DFT results

At the r2SCAN level, V_Pd–V_Si complex in Pd₂Si (palladium silicide) (space group P-62m) (remark: not checked against measurements; a lower path may exist; may depend on the cell's size; the crystal distorts easily, so it may depend on the cell) shows a migration volume along c of 1.8 Å^3 and an absolute value of the imaginary vibrational frequency at the transition state for the jump along the c axis of 1.1 THz.